Computed values

Compound  System  Theory  Remark  Result
freestanding Hf$_{0.5}$Zr$_{0.5}$O$_{2}$ membrane with (001) faces and 3 cation layers, derived from the polar oIII polymorph (Pca2_1)  polar axis along c, alternating Hf and Zr planes, clean surfaces  r2SCAN+rVV10  not checked against measurements; it may have no barrier to the lower form; only metastable  average bond length of 2-fold coordinated O at the negative polar surface 1.96 Å; average partial charge (Bader) of O with cation coordination number 2 at the negative polar surface -1.19 e; average bond length of 3-fold coordinated O at the negative polar surface 2.19 Å; average partial charge (Bader) of O with cation coordination number 3 at the negative polar surface -1.33 e
a free-standing (110) film of 6 cation layers cut from tetragonal (P42/nmc) ZrO2  indexed on a 3.6 × 3.6 × 5.2 Å cell, 2×1 cell, bare, held to its symmetry  r2SCAN+rVV10  not checked against measurements; keeps its phase only while its symmetry is held  mean cation–O bond length for 2-coordinate O at the surface 1.98 Å; average q$_{Bader}$ of surface O bound to 2 cations -1.23 e; mean cation–O bond length for 3-coordinate O at the surface 2.18 Å; average q$_{Bader}$ of surface O bound to 3 cations -1.37 e; mean cation–O bond length for 4-coordinate O at the surface 2.26 Å; average q$_{Bader}$ of surface O bound to 4 cations -1.38 e
a free-standing (101) film of 6 cation layers cut from polar orthorhombic (Pmn21) HfO2  indexed on a 3.4 × 5.1 × 3.8 Å cell, with 1 × (OH⁻ added on the positive face and H⁺ added on the negative face) per 26 Å² cell, faces named by its polarization as cut  r2SCAN+rVV10  not checked against measurements; the film left that phase as it relaxed, and what it became depends on the search  mean cation–O bond length for 2-coordinate O on the positively polarized surface 1.99 Å; average Bader charge of 2-fold coordinated O on the positive polar surface -1.28 e; mean cation–O bond length for 4-coordinate O on the positively polarized surface 2.20 Å; average Bader charge of 4-fold coordinated O on the positive polar surface -1.36 e; ⟨d(M–OH)⟩ for μ_2-OH on the P+ face 2.22 Å; mean q$_{Bader}$ of OH bound to 2 cations (P+ surface) -0.70 e